DFT results

| Crystal | Symmetry | Method | Lowest optical phonon at the zone centre (negative if imaginary) [cm⁻¹] |
|---|---|---|---|
| rhombohedral CuAuF6 | R-3, #148 | SevenNet-l3i5 (machine-learned potential) | 93.96 |
| orthorhombic CoScC2 | Amm2, #38 | MACE-MPA-0 (machine-learned potential) | 209.4 |